Computed values

| compound | system | theory | remark | result |
|---|---|---|---|---|
| gas-phase reaction Bi(NMe2)3 → Bi(NMe2)2 + NMe2 | - | CCSD(T)//PBE0-D3(BJ) | not checked against measurements | bond dissociation enthalpy, ΔH_298 196.6 kJ mol⁻¹ |
| the gas-phase reaction V(tBu)Cl3 → VCl3 + tBu | - | CCSD(T)//PBE0-D3(BJ) | the program warned about an electronic state | bond dissociation enthalpy, ΔH_298 201.1 kJ mol⁻¹ |
| gas-phase reaction Zn(acac)2(thf) → Zn(acac)2 + THF | acac: acetylacetonato, thf: tetrahydrofuran | PBE0-D3(BJ) | not checked against measurements | bond dissociation enthalpy, ΔH_298 19.9 kJ mol⁻¹; reaction entropy ΔS_r (298 K, 1 bar) 159 J/(mol K) |
| the gas-phase reaction InCl2(acac) → InCl2 + acac | acac: acetylacetonato | ωB97M-V//PBE0-D3(BJ) | not checked against measurements | bond dissociation enthalpy, ΔH_298 365.2 kJ mol⁻¹; free energy change ΔG for the reaction at 298 K, 1 bar 303 kJ mol⁻¹; free energy change ΔG for the reaction at 500 K, 1 bar 259 kJ mol⁻¹; free energy change ΔG for the reaction at 700 K, 1 bar 215 kJ mol⁻¹ |
| the gas-phase reaction Y(C5Me5)3 → Y(C5Me5)2 + C5Me5 | - | ωB97M(2)//PBE0-D3(BJ) | not checked against measurements | bond dissociation enthalpy, ΔH_298 229.1 kJ mol⁻¹ |
| the gas-phase reaction BCl3(OH2) → BCl3 + H2O | - | ωB97M(2)//PBE0-D3(BJ) | this method missed its lab check | bond dissociation enthalpy, ΔH_298 22.9 kJ mol⁻¹ |
| gas-phase reaction Cu(hfac)2(SMe2) → Cu(hfac)2 + Me2S | hfac: hexafluoroacetylacetonato | ωB97M-V//PBE0-D3(BJ) | this method missed its lab check | bond dissociation enthalpy, ΔH_298 55.4 kJ mol⁻¹; free energy change ΔG for the reaction at 298 K, 1 bar 11 kJ mol⁻¹; free energy change ΔG for the reaction at 500 K, 1 bar -22 kJ mol⁻¹; free energy change ΔG for the reaction at 700 K, 1 bar -54 kJ mol⁻¹ |
| gas-phase reaction AsCl2 → AsCl + Cl | - | ωB97M(2)//PBE0-D3(BJ) | - | bond dissociation enthalpy, ΔH_298 306.5 kJ mol⁻¹ |
| gas-phase reaction Zn(CF3)Cl → ZnCl + CF3 | - | CCSD(T)//PBE0-D3(BJ) | the same calculation in ωB97M-V missed its lab check | bond dissociation enthalpy, ΔH_298 308.9 kJ mol⁻¹ |
| the gas-phase reaction PtCl2(tmeda) → PtCl2 + tmeda | tmeda: tetramethylethylenediamine | CCSD(T)//PBE0-D3(BJ) | not checked against measurements; spin-orbit coupling is treated only roughly; the program warned about an electronic state | bond dissociation enthalpy, ΔH_298 339.1 kJ mol⁻¹ |
| gas-phase reaction RuCpCl(CO)2 → RuCl(CO)2 + Cp | - | r2SCAN-D4//PBE0-D3(BJ) | not checked against measurements | bond dissociation enthalpy, ΔH_298 317.8 kJ mol⁻¹ |
| gas-phase reaction B(CF3)Cl2 → BCl2 + CF3 | - | CCSD(T)//PBE0-D3(BJ) | not checked against measurements | bond dissociation enthalpy, ΔH_298 416.7 kJ mol⁻¹ |
| gas-phase reaction Zn(acac)2(PMe3) → Zn(acac)2 + PMe3 | acac: acetylacetonato | ωB97M(2)//PBE0-D3(BJ) | not checked against measurements | bond dissociation enthalpy, ΔH_298 39.3 kJ mol⁻¹ |
| the gas-phase reaction Zr(MeCp)2Me(OMe) → Zr(MeCp)2(OMe) + Me | - | PBE0-D3(BJ) | not checked against measurements | bond dissociation enthalpy, ΔH_298 239.4 kJ mol⁻¹; reaction entropy ΔS_r (298 K, 1 bar) 168 J/(mol K) |
| the gas-phase reaction MgCp(OEt) → MgCp + OEt | - | r2SCAN-D4//PBE0-D3(BJ) | not checked against measurements | bond dissociation enthalpy, ΔH_298 367.8 kJ mol⁻¹ |
| the gas-phase reaction Hf(SiCl3)(NMe2)3 → Hf(NMe2)3 + SiCl3 | - | ωB97M-V//PBE0-D3(BJ) | not checked against measurements | bond dissociation enthalpy, ΔH_298 348.3 kJ mol⁻¹; free energy change ΔG for the reaction at 298 K, 1 bar 291 kJ mol⁻¹; free energy change ΔG for the reaction at 500 K, 1 bar 249 kJ mol⁻¹; free energy change ΔG for the reaction at 700 K, 1 bar 208 kJ mol⁻¹ |